Computed values

Crystal	Symmetry	System	expt.	Method	Remark	Result
SrIrIn	Pnma, no. 62	-	-	DFT-r2SCAN	-	density 9.189 g/cm³; mean distance to the nearest neighbour 2.906 Å; lattice constant a 7.619 Å; lattice constant b 4.496 Å; lattice constant c 8.327 Å; mean distance from the Ir site to its 9 nearest neighbours 3.031 Å
TaS	I4_1md, no. 109	-	TaS (phase not stated): density 9.2 g/cm³	DFT-r2SCAN	-	density 11.51 g/cm³; mean distance to the nearest neighbour 2.502 Å; lattice constant a 3.313 Å; lattice constant c 11.20 Å; mean distance from the Ta site to its 6 nearest neighbours 2.514 Å
Ta7Ag6	R-3m	-	-	DFT-r2SCAN	-	density 13.91 g/cm³; mean distance to the nearest neighbour 2.707 Å; lattice constant a 5.226 Å; lattice constant c 28.98 Å; mean distance from the Ag site to its 12 nearest neighbours 2.870 Å
Mg2RuAl	P6_3/mmc, no. 194	-	-	DFT-r2SCAN	-	density 4.200 g/cm³; mean distance to the nearest neighbour 2.668 Å; lattice constant a 4.330 Å; lattice constant c 8.604 Å; mean distance from the Al site to its 3 nearest neighbours 2.500 Å
LaFe2Pb	P6_3/mmc, no. 194	-	-	DFT-PBEsol	-	density 8.897 g/cm³; mean distance to the nearest neighbour 2.607 Å; lattice constant a 4.511 Å; lattice constant c 9.697 Å; mean distance from the Pb site to its 6 nearest neighbours 2.611 Å
KPbF3	Pm-3m, no. 221	-	-	DFT-PBEsol	-	density 4.672 g/cm³; mean distance to the nearest neighbour 2.577 Å; lattice constant a 4.759 Å; mean distance from the Pb site to its 6 nearest neighbours 2.380 Å
Ir4PtNi	Pm, no. 6	-	-	DFT-r2SCAN	-	density 20.26 g/cm³; mean distance to the nearest neighbour 2.670 Å; lattice constant a 5.432 Å; lattice constant b 4.389 Å; lattice constant c 7.156 Å; β of the conventional cell 100.7 °
V2SnO6	P-31m	spins alternating (11-20) planes	-	DFT-r2SCAN	-	density 5.639 g/cm³; mean distance to the nearest neighbour 1.873 Å
Ba3Sn2GeF18	R32, no. 155	-	-	DFT-r2SCAN	-	density 4.263 g/cm³; mean distance to the nearest neighbour 2.007 Å; lattice constant a 9.531 Å; lattice constant c 15.81 Å; mean distance from the Ba site to its 6 nearest neighbours 2.646 Å
Ca2Sc2O5	Pbam, no. 55	under 6 GPa pressure	-	DFT-r2SCAN	-	density 3.704 g/cm³; mean distance to the nearest neighbour 2.093 Å; mean distance from the Ca site to its 8 nearest neighbours 2.554 Å
InGaTe3	P6_3/mmc, no. 194	-	-	DFT-r2SCAN	-	density 5.833 g/cm³; mean distance to the nearest neighbour 2.836 Å; lattice constant a 4.559 Å; lattice constant c 17.95 Å; mean distance from the Te site to its first shell of neighbours 2.919 Å
Nb6CuP2	P-62m, no. 189	-	-	DFT-PBEsol	-	density 8.055 g/cm³; mean distance to the nearest neighbour 2.569 Å; lattice constant a 6.818 Å; lattice constant c 3.497 Å; mean distance from the Nb site to its first shell of neighbours 2.845 Å
Ca2AgHgAs2	P-6m2, no. 187	-	-	DFT-r2SCAN	-	density 6.361 g/cm³; mean distance to the nearest neighbour 2.871 Å; lattice constant a 4.638 Å; lattice constant c 7.547 Å; mean distance from the Hg site to its 3 nearest neighbours 2.678 Å
Au12Zn3Cu	Im-3m, no. 229	biaxial ε∥ = +2.4%, (001) plane	-	DFT-r2SCAN	-	density 16.33 g/cm³; mean distance to the nearest neighbour 2.826 Å; shortest distance from Cu to its first shell of neighbours 2.850 Å; longest distance from Cu to its first shell of neighbours 2.886 Å; strain normal to the (001) plane -4.023 %
In3GaAs3P	Cm	-	-	DFT-r2SCAN	-	density 5.294 g/cm³; mean distance to the nearest neighbour 2.510 Å; lattice constant a 13.91 Å; lattice constant b 4.204 Å; lattice constant c 7.297 Å; β of the conventional cell 99.94 °
C6H10ClNO2	P-1, no. 2	-	-	HSE06+D3	-	density 1.467 g/cm³; mean distance to the nearest neighbour 1.163 Å; lattice constant a 5.919 Å; lattice constant b 6.211 Å; lattice constant c 11.46 Å; mean distance from the Cl site to its first shell of neighbours 1.803 Å
Sr4Cu4TeSSe4	P-1, no. 2	-	-	DFT-r2SCAN	-	density 4.994 g/cm³; mean distance to the nearest neighbour 2.581 Å; lattice constant a 6.211 Å; lattice constant b 7.370 Å; lattice constant c 9.064 Å; mean distance from the Sr site to its first shell of neighbours 3.294 Å
NbMoNi2Co4	Cmmm, no. 65	-	-	DFT-PBEsol	-	density 9.811 g/cm³; mean distance to the nearest neighbour 2.492 Å; lattice constant a 6.983 Å; lattice constant b 7.250 Å; lattice constant c 3.624 Å; mean distance from the Ni site to its 12 nearest neighbours 2.532 Å
AlGa3Sn4S4	Pm, no. 6	under 1.5 GPa pressure	-	rVV10	doubtful: the cells may differ in a second way, such as a distortion that only some of them made, so their differences needn't come from the stated change	density 4.742 g/cm³; mean distance to the nearest neighbour 2.462 Å; shortest distance from Sn to its first shell of neighbours 2.733 Å; longest distance from Sn to its first shell of neighbours 2.765 Å; change in volume -4.784 %
Sn3Sb	I-42d, no. 122	-	-	DFT-r2SCAN	-	density 7.076 g/cm³; mean distance to the nearest neighbour 3.059 Å; lattice constant a 8.379 Å; lattice constant c 6.389 Å; mean distance from the Sb site to its 6 nearest neighbours 3.123 Å
FePtNiSi3	Pmm2, no. 25	-	-	DFT-PBEsol	-	density 8.094 g/cm³; mean distance to the nearest neighbour 2.326 Å; lattice constant a 3.773 Å; lattice constant b 3.803 Å; lattice constant c 5.631 Å; mean distance from the Fe site to its 8 nearest neighbours 2.352 Å
Mo4IrRhAl6	P-3m1, no. 164	-	-	DFT-r2SCAN	-	density 8.037 g/cm³; mean distance to the nearest neighbour 2.528 Å; lattice constant a 5.092 Å; lattice constant c 7.738 Å; mean distance from the Mo site to its 16 nearest neighbours 2.948 Å
WIrNi4	F-43m, no. 216	biaxial ε∥ = -0.5%, (001) plane	-	DFT-r2SCAN	-	density 14.60 g/cm³; mean distance to the nearest neighbour 2.433 Å; shortest distance from Ni to its first shell of neighbours 2.300 Å; longest distance from Ni to its first shell of neighbours 2.312 Å; strain normal to the (001) plane 0.437 %
WPd7	Fm-3m, no. 225	-	-	DFT-r2SCAN	-	density 12.91 g/cm³; mean distance to the nearest neighbour 2.764 Å; lattice constant a 7.817 Å; mean distance from the Pd site to its 12 nearest neighbours 2.764 Å
Ti3Cu	Pm-3m, no. 221	-	-	DFT-r2SCAN	-	density 5.527 g/cm³; mean distance to the nearest neighbour 2.802 Å; lattice constant a 3.963 Å; mean distance from the Ti site to its 12 nearest neighbours 2.802 Å
MgCd3Se4	R3m	-	-	DFT-HSE06	-	density 4.966 g/cm³; mean distance to the nearest neighbour 2.627 Å; lattice constant a 4.312 Å; lattice constant c 42.20 Å; mean distance from the Se site to its 4 nearest neighbours 2.640 Å
TaNbCo4	P-3m1, no. 164	62% unlike-species pairs, P-3m1 ordering	-	DFT-r2SCAN	-	density 10.89 g/cm³; mean distance to the nearest neighbour 2.501 Å; lattice constant a 4.788 Å; lattice constant c 15.66 Å
TaNb5C6	R32, no. 155	-	-	DFT-r2SCAN	-	density 7.552 g/cm³; mean distance to the nearest neighbour 2.133 Å; lattice constant a 6.408 Å; lattice constant c 13.31 Å; mean distance from the C site to its 4 nearest neighbours 2.156 Å
C24H15NF6O8S8	P-1, no. 2	-	-	rVV10	-	density 2.074 g/cm³; mean distance to the nearest neighbour 1.336 Å; lattice constant a 7.338 Å; lattice constant b 9.606 Å; lattice constant c 10.32 Å; mean distance from the N site to its 6 nearest neighbours 1.863 Å
W5Se6Te4	P-3m1	-	-	r2SCAN+rVV10	-	density 9.256 g/cm³; mean distance to the nearest neighbour 2.607 Å; lattice constant a 3.398 Å; lattice constant c 34.14 Å; mean distance from the W site to its 6 nearest neighbours 2.621 Å
Sc2O3	C2/m, no. 12	-	Sc2O3 (cubic, Ia-3): density 3.86 g/cm³ (293 K)	DFT-r2SCAN	-	density 3.775 g/cm³; mean distance to the nearest neighbour 2.039 Å; lattice constant a 11.86 Å; lattice constant b 3.161 Å; lattice constant c 6.778 Å; β of the conventional cell 107.2 °
YBrClI	P-1, no. 2	-	-	DFT-PBEsol	-	density 4.530 g/cm³; mean distance to the nearest neighbour 2.836 Å; lattice constant a 7.775 Å; lattice constant b 7.880 Å; lattice constant c 8.148 Å; mean distance from the Y site to its 9 nearest neighbours 3.026 Å